A neutral vacant Hg site (site 2 of 4) in Hg₄ZnSe₂Te₃ (No. 8) (supercell size: 30 atoms) was studied in LDA, where its calculated E_gap (HOMO-LUMO) equals 0.000 eV.
Within HSE06+D3(BJ), substitutional P on the Se site in PtSSe (No. 166) (1 of 8 replaced) is found to have a calculated E_gap (HOMO-LUMO) of 0.000 eV and a calculated largest spacing between adjacent energy levels near the Fermi level of 0.302 eV.
Within HSE06+D3(BJ), InSb5Te9 (Cm) is found to have a calculated E_gap (HOMO-LUMO) of 0.000 eV.
Substitutional Sr on the Rb site in Cs₃RbHg₂Sn₂ (No. 6) (1 of 4 replaced) was studied in GGA-PBEsol, where its calculated E_gap (HOMO-LUMO) equals 0.000 eV.
Within GGA-PBEsol, a neutral vacant As site (site 2 of 4) in In₃Al₃As₄Sb₂ (No. 8) (supercell size: 36 atoms) is found to have a calculated E_gap (HOMO-LUMO) of 0.000 eV.
Within HSE, substitutional Bi on the Sn site in Mg₈SiSn₃ (No. 221) (1 of 6 replaced) is found to have a calculated E_gap (HOMO-LUMO) of 0.000 eV.
A neutral vacant Cl site in Rb₂PdF₂Cl₂ (No. 25) (supercell size: 28 atoms) was studied in HSE, where its calculated E_gap (HOMO-LUMO) equals 2.531 eV, its net μ_spin per cell equals 1 μ_B and its highest spin moment of any atom equals 0.687 μ_B.
Substitutional Sn on the As site (site 1 of 2) in In₇N₂P₃As₂ (No. 8) (Sn doping level: 16.7%) was studied in r²SCAN, where its calculated E_gap (HOMO-LUMO) equals 0.000 eV.
A neutral vacant Zr site (site 2 of 2) in zirconium(IV) selenide (No. 194) (supercell size: 36 atoms) was studied in r2SCAN+D3(BJ)-ATM, where its calculated E_gap (HOMO-LUMO) equals 0.000 eV.
Substitutional Ir on the Pb site in tetragonal lead(II) titanate (1 of 8 replaced) was studied in r²SCAN (remark: doubtful: the run may have ended in a false, metastable or unconverged electronic or spin state), where its calculated E_gap (HOMO-LUMO) equals 0.000 eV.
Within TM, substitutional C on the N site (site 3 of 7) in Y₃Sc₄N₇ (No. 44) (1 of 14 replaced) is found to have a calculated E_gap (HOMO-LUMO) of 0.000 eV.
Within HSE, a neutral vacant P site (site 1 of 7) in InGa₄Al₂P₇ (No. 160) (supercell size: 42 atoms) is found to have a calculated E_gap (HOMO-LUMO) of 0.000 eV and a highest spin moment of any atom of 0.142 μ_B.
Within DD-RSH-CAM, a neutral vacant O site (site 3 of 3) in Rb₂LiVO₄ (No. 36) (supercell size: 32 atoms) is found to have a calculated E_gap (HOMO-LUMO) of 5.047 eV.
Within vdW-DF3-opt1, Y₃Sc₅N₈ (No. 8) is found to have a calculated E_gap (HOMO-LUMO) of 0.000 eV.
Substitutional Ti on the Sc site in CsSc₂F₇ (No. 65) (1 of 8 replaced) was studied in DSH, where its calculated E_gap (HOMO-LUMO) equals 8.270 eV, its net μ_spin per cell equals 1 μ_B and its highest spin moment of any atom equals 0.815 μ_B.
Within HISS, Eu₂CoS₂Te₂O₁₄ (No. 2) is found to have a calculated E_gap (HOMO-LUMO) of 0.094 eV and a highest spin moment of any atom of 6.422 μ_B.
Within HSE, substitutional I on the Te site (site 1 of 2) in PbSn₅Te₆ (No. 12) (1 of 18 replaced) is found to have a calculated E_gap (HOMO-LUMO) of 0.000 eV.
Substitutional Ga on the Te site in caesium tellurite (No. 143) (1 of 6 replaced) was studied in DD-r2SCANH, where its calculated E_gap (HOMO-LUMO) equals 3.233 eV, its net μ_spin per cell equals 1 μ_B and its highest spin moment of any atom equals 0.289 μ_B.
Within DD-RSH-CAM, substitutional Co on the B site in boron nitride (No. 216) (Co doping level: 3.7%) is found to have a calculated E_gap (HOMO-LUMO) of 0.000 eV, a net μ_spin per cell of 2 μ_B and a highest spin moment of any atom of 2.297 μ_B.
Within rev-vdW-DF2, substitutional Mo on the As site (6-fold site) in α-diarsenic tritelluride (Mo doping level: 12.5%) (remark: doubtful: the moment doesn't fit the electron count, so bands are partly filled on this k-mesh) is found to have a calculated E_gap (HOMO-LUMO) of 0.000 eV.
Within DD-RSH-CAM, substitutional Hf on the Ta site in K₃Ta₂BiO₉ (No. 164) (1 of 4 replaced) is found to have a calculated E_gap (HOMO-LUMO) of 0.000 eV and a highest spin moment of any atom of 0.178 μ_B.
Within GGA-PBEsol, substitutional In on the Mg site in antifluorite dimagnesium silicide (1 of 16 replaced) is found to have a calculated E_gap (HOMO-LUMO) of 0.000 eV.
Within r2SCAN+rVV10, S substituting for Te (site 4 of 5) in Sn3Ge4Se2Te5 (Cm) (20% S) is found to have a calculated E_gap (HOMO-LUMO) of 0.145 eV.
Within HSE, Cs₂MoCl₄I₂ (No. 139) is found to have a calculated E_gap (HOMO-LUMO) of 1.271 eV and a highest spin moment of any atom of 1.720 μ_B.
Within r2SCAN+D3(BJ), a neutral Hg-on-S antisite in Hg4SSeTe2 (I-42m) (32-atom cell) is found to have a calculated E_gap (HOMO-LUMO) of 0.000 eV.
Within LDA, a neutral vacant Ga site in GaAlNP (No. 156) (supercell size: 36 atoms) is found to have a calculated E_gap (HOMO-LUMO) of 0.000 eV.
Within HSE, substitutional Sn on the Sb site (site 2 of 2) in Al₅As₂Sb₃ (No. 8) (1 of 9 replaced) is found to have a calculated E_gap (HOMO-LUMO) of 0.000 eV.
Within HSE, PbSnSSe (No. 10) is found to have a calculated E_gap (HOMO-LUMO) of 0.089 eV.
Within AM05, a neutral N interstitial in Y₂Sc₂GaN₅ (No. 160) (supercell size: 30 atoms) is found to have a calculated E_gap (HOMO-LUMO) of 0.000 eV.
Within HSE, neutral antisite Se on the Sn sublattice (3-fold site) in Sn₂Ge₂SeTe₃ (No. 160) (supercell size: 32 atoms) is found to have a calculated E_gap (HOMO-LUMO) of 0.000 eV.
Within PBEsol0, N substituting for O in La3SeO3 (R-3) (16.7% N) is found to have a calculated E_gap (HOMO-LUMO) of 1.542 eV, a net μ_spin per cell of 1 μ_B and a highest spin moment of any atom of 0.021 μ_B.
SbBrCl₃ (No. 1) was studied in HSE06+D3(BJ), where its calculated E_gap (HOMO-LUMO) equals 2.344 eV.